Calculated properties

| Crystal | Space group | Case | Theory | Remark | Result |
|---|---|---|---|---|---|
| IrN2 | P21/c | interstitial Ni | r2SCAN, against HSE06's band edges | - | depth of the donor charge transition level from the CBM 0.12 eV; acceptor ionization energy 1.03 eV; depth of the defect's deepest level from the nearer band edge 0.39 eV |
| CdZnSi2P4 | I-4 | Ag on the Zn site (Ag_Zn) | r2SCAN, against HSE06's band edges | - | depth of the donor charge transition level from the CBM 1.91 eV; acceptor ionization energy 0.69 eV; depth of the defect's deepest level from the nearer band edge 0.69 eV; photon energy ħω_max at the maximum of the defect emission band 1.34 eV; classical capture barrier 4.60 eV |
| Sr12Al14O33 | I-4 | N on the O site (N_O) | r2SCAN, against HSE06's band edges | - | depth of the donor charge transition level from the CBM 1.56 eV; depth of the defect's deepest level from the nearer band edge 1.28 eV; ionisation energy EA of the nitrogen acceptor measured from the valence-band edge 1.28 eV |
| mullite-type Bi2Al4O9 | - | Sn on the Bi site (Sn_Bi) | r2SCAN, against HSE06's band edges | - | depth of the donor charge transition level from the CBM 2.69 eV; acceptor ionization energy 2.18 eV; depth of the defect's deepest level from the nearer band edge 1.91 eV |
| monoclinic Y2MoO6 | - | Mo vacancy (V_Mo) | r2SCAN, against HSE06's band edges | - | depth of the donor charge transition level from the CBM 2.13 eV; acceptor ionization energy 1.47 eV; depth of the defect's deepest level from the nearer band edge 1.60 eV |
| MgB7 | Imma | interstitial C atom (C_i) | r2SCAN, against HSE06's band edges | - | depth of the donor charge transition level from the CBM 1.15 eV; acceptor ionization energy 1.05 eV; depth of the defect's deepest level from the nearer band edge 1.05 eV |
| Al2CS | I-42d | Pd on the Al site (Pd_Al) | r2SCAN, against HSE06's band edges | - | depth of the donor charge transition level from the CBM 0.67 eV; depth of the defect's deepest level from the nearer band edge 0.67 eV; photon energy ħω_max at the maximum of the defect emission band 1.38 eV; classical capture barrier 0.98 eV |
| As2Se2S | C2/m | interstitial Na | r2SCAN+rVV10, against HSE06's band edges | - | depth of the donor charge transition level from the CBM 0.20 eV; acceptor ionization energy 0.91 eV; depth of the defect's deepest level from the nearer band edge 0.20 eV |
| Zn5Te4Se | P3m1 | Bi on Te's site | r2SCAN+rVV10, against HSE06's band edges | - | depth of the donor charge transition level from the CBM 1.34 eV; acceptor ionization energy 0.68 eV; depth of the defect's deepest level from the nearer band edge 0.68 eV |
| Zn2SiO4 | R-3 | Ti on Si's site | r2SCAN, against HSE06's band edges | - | depth of the donor charge transition level from the CBM 4.29 eV; depth of the defect's deepest level from the nearer band edge 0.55 eV; photon energy ħω_max at the maximum of the defect emission band 3.29 eV; classical capture barrier 2.71 eV |
| brookite (TiO2) | - | interstitial N atom (N_i) | r2SCAN, against HSE06's band edges | - | depth of the donor charge transition level from the CBM 1.68 eV; acceptor ionization energy 2.19 eV; depth of the defect's deepest level from the nearer band edge 1.76 eV |
| pyrochlore Sc2Si2O7 | Fd-3m | interstitial Se | r2SCAN, against HSE06's band edges | - | depth of the donor charge transition level from the CBM 2.51 eV; acceptor ionization energy 3.85 eV; depth of the defect's deepest level from the nearer band edge 2.51 eV |
| BaAg2S2 | P-3m1 | interstitial H atom (H_i) | r2SCAN, against HSE06's band edges | - | depth of the donor charge transition level from the CBM 0.48 eV; depth of the defect's deepest level from the nearer band edge 0.48 eV; acceptor ionization energy 1.49 eV; defect formation energy of interstitial hydrogen in the +1 charge state for EF at the top of the valence band 0.23 eV |
| cubic perovskite BaZrO3 | - | interstitial Cl atom (Cl_i) | r2SCAN, against HSE06's band edges | - | depth of the donor charge transition level from the CBM 2.89 eV; acceptor ionization energy 1.80 eV; depth of the defect's deepest level from the nearer band edge 1.80 eV |
| ZnIn2SnO6 | R3 | Ni on the In site (Ni_In) | r2SCAN, against HSE06's band edges | - | depth of the donor charge transition level from the CBM 1.24 eV; acceptor ionization energy 1.98 eV; depth of the defect's deepest level from the nearer band edge 1.24 eV |
| AlN | - | Ni on the Al site (Ni_Al) | r2SCAN, against HSE06's band edges | - | depth of the donor charge transition level from the CBM 4.82 eV; acceptor ionization energy 2.68 eV; depth of the defect's deepest level from the nearer band edge 2.68 eV |
| MgZnS2 | P-4m2 | interstitial K atom (K_i) | r2SCAN, against HSE06's band edges | - | depth of the donor charge transition level from the CBM 0.89 eV; acceptor ionization energy 3.28 eV; depth of the defect's deepest level from the nearer band edge 0.89 eV |
| ZnHfN2 | P3m1 | interstitial N | r2SCAN, against HSE06's band edges | - | depth of the donor charge transition level from the CBM 2.29 eV; acceptor ionization energy 1.50 eV; depth of the defect's deepest level from the nearer band edge 1.50 eV |
| triclinic BiNbO4 | - | interstitial Ru atom (Ru_i) | r2SCAN, against HSE06's band edges | - | depth of the donor charge transition level from the CBM 1.39 eV; depth of the defect's deepest level from the nearer band edge 1.52 eV |
| zinc-blende CdS | - | interstitial Cu atom (Cu_i) | a hydrogen-like model (on r2SCAN's band mass) | a hydrogen-like estimate | depth of the donor charge transition level from the CBM 0.03 eV; depth of the defect's deepest level from the nearer band edge 0.03 eV |
| β-PbO | Pbcm | Ag on Pb's site | r2SCAN+rVV10, against HSE06's band edges | - | depth of the donor charge transition level from the CBM 2.12 eV; acceptor ionization energy 0.99 eV; depth of the defect's deepest level from the nearer band edge 0.99 eV; photon energy ħω_max at the maximum of the defect emission band 1.02 eV; classical capture barrier 0.28 eV |
| Mg2GeO4 | Fd-3m | O self-interstitial (O_i) | r2SCAN, against HSE06's band edges | - | depth of the donor charge transition level from the CBM 3.91 eV; acceptor ionization energy 4.16 eV; depth of the defect's deepest level from the nearer band edge 1.32 eV |
| monoclinic Ga2O3 | - | interstitial Cl atom (Cl_i) | r2SCAN, against HSE06's band edges | - | depth of the donor charge transition level from the CBM 1.39 eV; acceptor ionization energy 2.78 eV; depth of the defect's deepest level from the nearer band edge 1.39 eV |
| MgBeSn2P4 | I-4 | interstitial S | r2SCAN, against HSE06's band edges | - | depth of the donor charge transition level from the CBM 1.76 eV; depth of the defect's deepest level from the nearer band edge 0.12 eV |
| MgTa2N4 | Cmcm | interstitial Cl atom (Cl_i) | a hydrogen-like model (on r2SCAN's band mass) | a hydrogen-like estimate | depth of the donor charge transition level from the CBM 0.00 eV; depth of the defect's deepest level from the nearer band edge 0.00 eV |
| In2TeSe4 | I4/m | Ti on the Te site (Ti_Te) | r2SCAN+rVV10, against HSE06's band edges | - | depth of the donor charge transition level from the CBM 1.06 eV; depth of the defect's deepest level from the nearer band edge 0.99 eV |
| InGa3O6 | P-1 | interstitial S atom (S_i) | r2SCAN, against HSE06's band edges | - | depth of the donor charge transition level from the CBM 1.66 eV; acceptor ionization energy 3.69 eV; depth of the defect's deepest level from the nearer band edge 1.66 eV |
| HgCd3S4 | P-43m | interstitial Cl atom (Cl_i) | r2SCAN+rVV10, against HSE06's band edges | - | depth of the donor charge transition level from the CBM 0.47 eV; acceptor ionization energy 1.19 eV; depth of the defect's deepest level from the nearer band edge 0.47 eV |
| K2NiF4-type Ba2ZrO4 | - | interstitial N atom (N_i) | r2SCAN, against HSE06's band edges | - | depth of the donor charge transition level from the CBM 2.54 eV; acceptor ionization energy 2.84 eV; depth of the defect's deepest level from the nearer band edge 2.07 eV |
| AlSiCN | P3m1 | interstitial P atom (P_i) | r2SCAN, against HSE06's band edges | - | depth of the donor charge transition level from the CBM 2.64 eV; acceptor ionization energy 2.59 eV; depth of the defect's deepest level from the nearer band edge 1.83 eV |
| Ag2Ga2SeS3 | C2 | Ag-on-Ga antisite defect (Ag_Ga) | r2SCAN, against HSE06's band edges | - | depth of the donor charge transition level from the CBM 1.74 eV; depth of the defect's deepest level from the nearer band edge 0.74 eV; photon energy ħω_max at the maximum of the defect emission band 1.17 eV; classical capture barrier 2.70 eV |
| Sr4Bi2O | I4mm | interstitial Cl atom (Cl_i) | r2SCAN+rVV10, against HSE06's band edges | - | depth of the donor charge transition level from the CBM 1.09 eV; acceptor ionization energy 0.34 eV; depth of the defect's deepest level from the nearer band edge 0.34 eV |